First-principles data

r²SCAN run on wurtzite GaN (P63mc), Al on Ga's site next to B on Ga's site, charge +1, Cs symmetry, local vibrational mode: the 6th highest of 10 found about its light atoms, in a phonon gap (remark: its lab check passed, but had no case like this; further local modes may be missing) finished: ¹¹B→¹⁰B isotope shift of the harmonic frequency for the defect's B atom = 6.0 cm^-1
r²SCAN run on 3C-SiC (F-43m), B on C's site next to B on Si's site, 3C polytype, charge +1, C3v symmetry, local vibrational mode: the highest of 2, degenerate, in a phonon gap (remark: its lab check passed, but had no case like this; a nearby empty level may soften the modes too much; may depend on the cell's size and k-points) finished: isotopic shift of the harmonic frequency on replacing both ¹¹B atoms of the defect with ¹⁰B = 5.8 cm^-1